DFT results

Crystal & Space group & System & Functional & Remark & Result \\
\hline
CuAl2 & I4/mcm & free-standing 3.11 nm thick (110) film, 29 atomic layers, both faces Al-terminated and cut 1.35 Å above the next Al layer, with 4.9 N atoms/nm² adsorbed in an ordered layer on the top face & r2SCAN & - & height of N above the film's highest atom 0.12 Å; shortest distance from adsorbed N to Al 1.81 Å \\
α-cristobalite SiO2(101) surface with 4.9 single silanol groups per nm² & - & band of the O-H stretch of weakly hydrogen-bonded OH bonded to Si (the lower in wavenumber of 2 such; 2 modes per cell) at the reacting site before the step O-SiMe3* + Si2Cl6 → O-Si(SiCl3)Cl2* + SiMe3Cl (earlier: SiMe3(NMe2) binds at O-H and loses NMe2 as HNMe2; SiCl3 = trichlorosilyl), simulation cell of 1.6 nm² & r2SCAN+rVV10 & such values missed their lab check in r2SCAN+rVV10 & harmonic wavenumber of the band's lowest mode 3689 cm-1; harmonic wavenumber of the band's highest mode 3697 cm-1 \\
bilayer of a-Al2O3 on top of a-In3GaZn2O8 & - & O atom (bonded to 1 H at 0.97 Å and 2 Al at 1.79 to 1.85 Å; bonded to the added H; 3.8 Å into the amorphous Al2O3 from the interface) at an O vacancy with added H (charge +3; 4.7 Å into the amorphous Al2O3 from the interface) in a stack & PBEsol ΔSCF on HSE06 geometries & atoms' shifts narrowly missed their lab check; one small model of the interface; includes a wider rearrangement of the stack; atoms move off their sites; the passivant doesn't stay bonded at the defect & core-level O 1s binding-energy shift (relative to the mean line inside the amorphous Al2O3 without the defect) 2.27 eV; initial-state part of the O 1s shift (relative to the mean line inside the amorphous Al2O3 without the defect) 1.80 eV; final-state (screening) part of the O 1s shift (relative to the mean line inside the amorphous Al2O3 without the defect) 0.47 eV \\
a single N adatom on monolayer MoSe2 & - & - & PBEsol & not checked against measurements; the adatom is metastable, as it's lower once it enters or rearranges the surface & adsorption energy from the free atom (negative if bound) -2.601 eV \\
gas-phase reaction [Y(SiH3)3]2 → 2 Y(SiH3)3 & - & - & a collision-limit estimate on ωB97M-V//PBE0-D3(BJ) & not checked against measurements & log10 of an upper bound on the high-pressure rate constant in s⁻¹ (200 °C) -16.7; log10 of an upper bound on the high-pressure rate constant in s⁻¹ (300 °C) -9.9; log10 of an upper bound on the high-pressure rate constant in s⁻¹ (400 °C) -5.2 \\
Co & P63/mmc & kink in the close-packed steps (A and B in turn) on the (0001) surface, unreconstructed, from the vicinal (-1 3 -2 18) surface with kinks 6.1 Å apart and terraces 7.7 Å wide, mean of the A and B steps & LDA on rescaled PBEsol geometries & the same calculation in r2SCAN+rVV10 missed its lab check & kink formation energy 231 meV; mean distance between thermal kinks (estimated at 25 °C for independent kinks) 990 nm; mean distance between thermal kinks (estimated at 200 °C for independent kinks) 36 nm; mean distance between thermal kinks (estimated at 400 °C for independent kinks) 6.9 nm \\
tetragonal SrTiO3 & I4/mcm & Al on Ti's site next to a vacancy of O, charge +2, spin 1/2, on the O site with 4 Sr and 2 Ti at a mean 2.49 Å, about C1 symmetry, nucleus: Sr with 12 O at 2.65 to 2.91 Å, 2.79 Å from the atom with the most spin & HSE06 & some of the distortion may be the host's own; the isotropic part lacks core polarization & isotropic ⁸⁷Sr hyperfine coupling a 4.06 MHz; axial ⁸⁷Sr hyperfine coupling b (A∥ = a + 2b) 0.25 MHz \\
Si(100)-(2×1), with one OH and one H on each dimer, and every OH on the same side of the row & - & C atom (in a molecule with no bond to the surface; bonded to O and 2 C) of intact adsorbed acetone, coverage 0.85 per nm² & r2SCAN ΔSCF on r2SCAN+rVV10 geometries & not checked against measurements; the surface is metastable, as it has a lower form; at best metastable, as a reacted form is lower & initial-state part of the C 1s shift (relative to C bonded to O and 2 C in gaseous acetone) 1.54 eV \\